Computed values

LDA predicts that zinc-blende BeS (space group F-43m) (+0.5% uniaxial strain along [110]) has a volume of 13.8 Å³/atom.